Computed values

compound  space group  case  method  remark  result
Ta2N  P-31m  interstitial Al  r²SCAN  not checked against measurements; it pushes an atom of N off its site  impurity formation energy of Al with μ_Al = E_bulk(Al) 6.21 eV
gas-phase reaction Al(CH3CH(CH2)CH3)2(MeCp) → Al(MeCp) + CH3CH(CH3)CH2CH2CH(CH3)CH3  -  -  optB88-vdW//PBE0-D3(BJ)  not checked against measurements  298 K enthalpy of reaction 30.0 kJ/mol
tetragonal GeSi3  P-4m2, tetragonal  Si-site Nb, ordered alloy, Wyckoff position 2g with 2 Si and 2 Ge neighbors at an average distance of 2.38 Å  DD-RSH-CAM  less sure for a partly filled d or f shell; a charge may not be stable; this method missed its lab check  transition level ε(+/0) measured from the VBM 0.41 eV; transition level ε(+/0) measured down from the CBM 0.48 eV; transition level ε(0/−) measured from the VBM 0.56 eV; transition level ε(0/−) measured down from the CBM 0.34 eV
Zn(acac)2 adsorbed on α-cristobalite SiO2(101) with 4.9 single silanols per nm²  -  undissociated, 0.61 molecules/nm²  r2SCAN+rVV10  -  surface deformation energy 0.22 eV; molecular deformation energy on adsorption 0.06 eV; interaction energy between the deformed adsorbate and the deformed surface -1.58 eV; dispersion component of the adsorption energy from the nonlocal correlation functional -0.50 eV
amorphous form of HfF4  -  reaction Hf(py)* + pyridine(g) → Hf(py)2* (py = pyridine) at a top Hf atom (originally bonded to 6 F), 1.39 nm² surface cell  HSE06-D3(BJ)//r2SCAN+rVV10  not checked against measurements; a state may be metastable; one site of one small amorphous model  energy of reaction for ligand uptake -0.96 eV
the gas-phase dissociation WCl2(OH) → WCl2 + OH  -  -  CCSD(T)//ωB97X-D3(BJ)  not checked against measurements; a ground state's spin is unsure  BDE at 0 K 4.81 eV
gaseous PMe2⁺  -  singlet, cation of: dimethylphosphorus  ωB97X-D3(BJ)  -  zero point energy (ZPE) 1.976 eV
I/Pt(111) adlayer system with atomic I  -  surface cell area 1.29 nm²  rev-vdW-DF2  -  E_f per adsorbate at 5.4 nm⁻² (average, referenced to I2(g)) -1.52 eV; E_f per adsorbate at 6.2 nm⁻² (average, referenced to I2(g)) -1.42 eV; E_f per adsorbate at 7.0 nm⁻² (average, referenced to I2(g)) -1.36 eV
Si36O75H6 model of amorphous SiO2 with a 1:6 OH-to-Si ratio  -  one CH4 molecule, at the transition state in the bottleneck of one simulation cell, centered 0.54 Å from the nearest atom of the unperturbed glass, shortest contact H···O 2.27 Å  r2SCAN+rVV10  the glass is a bond-switching model  7th highest harmonic frequency of the guest (host atoms fixed) 1330 1/cm; 8th highest harmonic frequency of the guest (host atoms fixed) 1320 1/cm; 9th highest harmonic frequency of the guest (host atoms fixed) 1320 1/cm; 10th highest harmonic frequency of the guest (host atoms fixed) 360 1/cm; 11th highest harmonic frequency of the guest (host atoms fixed) 310 1/cm; 12th highest harmonic frequency of the guest (host atoms fixed) 250 1/cm
the reaction CH2CCHC* → CHCCHC* + H* on Al-terminated θ-CuAl2(001)  -  -  r2SCAN+rVV10//rev-vdW-DF2  not checked against measurements; the surface itself rearranges  reaction energy with each species adsorbed separately 1.08 eV
amorphous InGaZnO4 of low density (5.24 g/cm³)  -  O atom (bonded to 1 In and 2 Zn; 3.67 Å from the defect) at interstitial H (charge +1; as a hydroxyl; nearest metals Zn at 2.4 Å, Zn at 2.5 Å, In at 2.7 Å, Ga at 3.5 Å and In at 3.6 Å)  HSE06 on r2SCAN geometries  such values missed their lab check; a learned potential made the glass  oxygen-17 quadrupolar coupling C_Q 4.62 MHz
amorphous In-Ga oxide (In:Ga = 1:2)  -  Ga atom (bonded to 5 O at 1.89 to 1.99 Å), defect-free, quenched sample 1  r2SCAN with semicore states  such values missed their lab check; a learned potential made the glass  C_Q(⁷¹Ga) 21.3 MHz
homoepitaxial Ni adatom on Ni(111) under 1.5% biaxial tensile strain  -  -  RPBE  -  nearest-neighbor Ni distance at the lowest-energy site 2.33 angstrom; perpendicular height over the clean surface's highest atom, in the most favorable site 1.80 angstrom; atoms-in-molecules (AIM) charge at the lowest-energy site 0.06 e; magnitude of the adatom's Hirshfeld magnetic moment (spin only) at the lowest-energy site 0.90 μB; hcp-site energy referenced to the fcc site 0.002 eV
phosphosilicate glass with one P to eight Si (modelled as Si32P4O74)  -  one CO2 molecule, at one cell's bottleneck, in a ring of 12 Si and 12 O atoms, centred 2.03 Å from the nearest atom of the undisturbed glass, closest contact C to O 2.42 Å, at the transition state  r2SCAN+rVV10  the glass is a bond-switching model  7th highest harmonic frequency of the guest (host atoms fixed) 160 1/cm; 8th highest harmonic frequency of the guest (host atoms fixed) 80 1/cm
cubic Cu2O  Pn-3m, cubic  O-site N, energetically preferred configuration in each charge state  HSE06  the supercell may bias an open shell's anisotropy; a charge isn't stable at this strain; not checked against measurements  ε(+1/0) − E_VBM at +2% (001) biaxial strain, lowest-energy orientation -0.072 eV
the gas-phase ion-pair formation e⁻ + ScCl3(OH2) → ScCl3⁻ + H2O⁺ + e⁻  -  -  PBE0-D3(BJ)//ωB97X-D3(BJ)  not checked against measurements  thermodynamic threshold energy at 0 K 11.74 eV